{"compound": "Ir3Mg", "space_group": "I4/mmm, No. 139", "system": "point defect V_Ir^0 (site 1 of 2), 32-atom supercell, Ir-rich conditions", "method": "PET-OMat-S (machine-learned potential)", "formation energy [eV]": 2.3}
{"compound": "Co2CuTe4", "space_group": "I41/amd, No. 141", "system": "point defect Cu_Co^0, 28 atoms per supercell, pure elements as reference", "method": "r2SCAN-L", "remark": "doubtful: it includes the strain energy of another functional's geometry", "formation energy [eV]": 1.0}
{"compound": "Ti3NbO8", "space_group": "Pmm2, No. 25", "system": "point defect Nb_Ti^0 (site 3 of 3), 24 atoms per supercell, pure elements as reference", "method": "r2SCAN+SOC", "formation energy [eV]": 2.3}
{"compound": "NiRuMo2Si2", "space_group": "R3m, No. 160", "system": "point defect V_Si^0 (10-fold site), 24 atoms per supercell, pure elements as reference", "method": "HSE06", "remark": "doubtful: it includes the strain energy of another functional's geometry", "formation energy [eV]": 3.2}
{"compound": "Mo6PtGa", "space_group": "Pm-3", "system": "neutral Ga vacancy, 32-atom cell, from the pure elements", "method": "PBEsol", "formation energy [eV]": 3.8}
{"compound": "Sn4AgMg5", "space_group": "P4/mmm, No. 123", "system": "point defect H_i^0, 40 atoms per supercell, pure elements as reference", "method": "r2SCAN+SOC", "remark": "doubtful: it includes the strain energy of another functional's geometry", "formation energy [eV]": 0.6}
{"compound": "Al3InP3As", "space_group": "R3m, No. 160", "system": "point defect V_P^0 (next to 1 Al and 3 In), 32 atoms per supercell, pure elements as reference", "method": "r²SCAN", "remark": "doubtful", "formation energy [eV]": 2.8}
{"compound": "AuPdCa2", "space_group": "P4/mmm, No. 123", "system": "point defect V_Au^0, 32 atoms per supercell, pure elements as reference", "method": "HSE06", "remark": "doubtful: it includes the strain energy of another functional's geometry", "formation energy [eV]": 1.2}